DFT results

Crystal  Space group  System  Theory  Remark  Result  measured
BaCaLaNbO₆  Cm, #8  -  r2SCAN+D3(BJ)-ATM  -  calculated electronic band gap 3.93 eV  -
Li₃RhO₄  Cmmm, #65  biaxially strained by +1% in the (010) plane  DFT-PBEsol  -  maximum zone-centre vibrational frequency of the computational cell 662.1 cm^-1; maximum local spin moment 0.829 μB; E(ε) − E(0) 0.913 meV atom⁻¹; mean in-plane normal stress in the tension-positive convention 1.648 GPa  -
BaSrPtSi  R3m, #160  -  DFT-HSE06  -  mean atomic volume 35.2 Å^3/atom  -
TiPtCu₄  F4̄3m, #216  +3% shear deformation between [110] and [001]  DFT-r2SCAN  -  wavenumber of the lowest-lying optical phonon at the Brillouin zone centre (negative if imaginary) 73.64 cm^-1  -
MgCN₂  P6₃/mmc, #194  +4.5% shear deformation between [11̄00] and [0001]  DFT-r2SCAN  -  calculated smallest valence-to-conduction band gap at the same k-point 4.625 eV  -
NaZnTeH  R3̄m, #166  -  DFT-PBEsol  -  mean atomic volume 21.2 Å^3/atom  -
MgCdSn₂As₄  I4̄, #82  -  r2SCAN+rVV10  -  calculated smallest valence-to-conduction band gap at the same k-point 0.477 eV  -
MnSi₂  I4/mcm, #140  -  RPA@PBEsol  doubtful: it includes the strain energy of another functional's geometry  ΔEf -0.17 eV atom⁻¹  -
TiRuAl₆  P4/mmm, #123  -  DFT-r2SCAN  -  ΔEf -0.41 eV atom⁻¹  -
monoclinic Ba₂BiSbO₆  -  +3% uniaxial deformation along [100]  DFT-HSE06  -  calculated smallest valence-to-conduction band gap at the same k-point 3.873 eV  -
Al₆PAs₅  C222, #21  ε_biax = +1.5% in the (001) plane, all other strains zero  DD-r2SCANH  -  calculated smallest valence-to-conduction band gap at the same k-point 2.219 eV  -
MgSiS₃  R3̄, #148  -  MACE-MPA-0 (machine-learned potential)  -  mean atomic volume 18.0 Å^3/atom  -
Sb2SSeTe  P21/m  -  HLE16  doubtful  relative permittivity εr (electronic contribution, averaged over directions) 16.40; directionally averaged long-wavelength refractive index 4.050  -
BiSeCl  R3m, #160  -  rev-vdW-DF2  -  ΔEf -0.73 eV atom⁻¹  -
Ba₄Li₃AgAs₄  Imm2, #44  in the Ba₄Li₃AgP₄ lattice  DFT-r2SCAN  doubtful  static dielectric constant ε0 20.1  -
InGaS₂  I4/mcm, #140  -  PET-OMAD-S (machine-learned potential)  -  wavenumber of the lowest-lying optical phonon at the Brillouin zone centre (negative if imaginary) 30.73 cm^-1  -
ScCu3Ga2O6  P-3m1  -  PET-MAD-S 1.6 (machine-learned potential)  without LO-TO splitting  highest optical phonon frequency at Γ 749 cm^-1  -
TiTaNb₂Mo₄  R3̄m, #166  -  PET-MAD-S 1.6 (machine-learned potential)  -  G_Hill 53.23 GPa; Young's modulus E in the Hill approximation 143.1 GPa; C11 223.7 GPa; C12 116.7 GPa; C13 120.0 GPa; C33 217.8 GPa  -
Te  P3₁21, #152  +1% uniaxial deformation along [0001]  DFT-HSE06  -  unit-cell parameter a 4.634 Å; lattice parameter c 5.863 Å; density 5.829 g/cm3; average nearest-neighbor distance 2.800 Å; shortest Te–neighbor distance in the first coordination shell 2.800 Å; distance from Te to its farthest first-shell neighbor 2.800 Å  unstrained Te (hex, P3121): a = 4.45 Å; unstrained Te (hexagonal-rhombohedral, metallic, P3121): density 6.24 g/cm³
LaZrNi₄Ga₂  P6̄m2, #187  -  DFT-HSE06  -  ΔEf -0.54 eV atom⁻¹  -
Pb2Sb2O4BrCl  Amm2  +1.6% uniaxial strain along [001]  LAK  -  calculated smallest valence-to-conduction band gap at the same k-point 2.563 eV  -
RbCu₄S₃  P4/mmm, #123  in the KCu₄S₃ lattice  DFT-r2SCAN  -  average nearest-neighbor distance 2.436 Å; avg. NN distance at the Rb site (20 neighbors) 3.611 Å  -
GaAl3As3Sb  Pmm2  -  GFN1-xTB (tight binding)  -  mean atomic volume 23.1 Å^3/atom  -
InGa3As3N  Pm  -  DFT-HSE06  -  mean atomic volume 20.7 Å^3/atom  -
Zn₄HgTe₅  R3m, #160  -  DFT-r2SCAN  -  density 6.113 g/cm3; average nearest-neighbor distance 2.662 Å; unit-cell parameter a 4.383 Å; lattice parameter c 53.89 Å; avg. NN distance at the Zn site (4 neighbors) 2.664 Å  -
Cd₂GeSiAs₄  I4̄, #82  -  HSE03+SOC  -  calculated electronic band gap 0.73 eV  -
Zr₃GaN  Cmcm, #63  -  DFT-HSE06  -  density of states N(E) averaged over approximately EF ± 0.4 eV 0.417 states/eV per atom  -
Ba2Ag2Cd2S5  C2/m  -  DFT-r2SCAN  -  direction-averaged hole mass mh (harmonic mean) 0.530 m0; maximum zone-centre vibrational frequency of the computational cell 305.5 cm^-1  -
TaNbC₂  P6̄, #174  -  DFT-PBEsol  -  wavenumber of the lowest-lying optical phonon at the Brillouin zone centre (negative if imaginary) 99.14 cm^-1  -
NaSr₂AsO  P4/mmm, #123  -  HSE12s  -  calculated smallest valence-to-conduction band gap at the same k-point 1.160 eV; direction-averaged hole mass mh (harmonic mean) 0.235 m0  -
Ti₂SiC MAX phase  -  -  PET-OMAD-S (machine-learned potential)  -  mean atomic volume 12.6 Å^3/atom  -
RbSe  P6̄m2, #187  -  PET-MAD-S 1.6 (machine-learned potential)  -  average lattice thermal conductivity at 300 K 0.744 W/m·K; lattice thermal conductivity κ⊥ (normal to c) at 300 K 0.833 W/m·K; κL along the c axis at 300 K 0.566 W/m·K; average lattice thermal conductivity of the isotopically pure crystal at 300 K 0.750 W/m·K  -